Calculated properties

Compound & Case & Theory & Remark & Franck–Condon (vertical) charge transition level, -1 → -2, above the In$_{0.5}$Ga$_{0.5}$As valence band edge [eV] & Energy gained by relaxing the defect in charge state -2 from the geometry of charge state -1 [eV] & Franck–Condon (vertical) charge transition level, -2 → -1, above the In$_{0.5}$Ga$_{0.5}$As valence band edge [eV] & Energy gained by relaxing the defect in charge state -1 from the geometry of charge state -2 [eV] & Configuration coordinate displacement ΔQ for the -1/-2 transition [amu^½ Å] \\
\hline
near-interface V_Ga at the Al$_2$O$_3$/In$_{0.5}$Ga$_{0.5}$As(001) interface, As-terminated & 8.3 Å from interface 1 toward the In$_{0.5}$Ga$_{0.5}$As bulk, top As-terminated (001) In$_{0.5}$Ga$_{0.5}$As/Al$_2$O$_3$ boundary, bonds to 4 As & HSE06 hybrid DFT & one site in one model; a metastable level; not converged with the cell's size; a broken-symmetry spin state; this method missed its lab check & 0.35 & 0.20 & 0.02 & 0.13 & 4.3 \\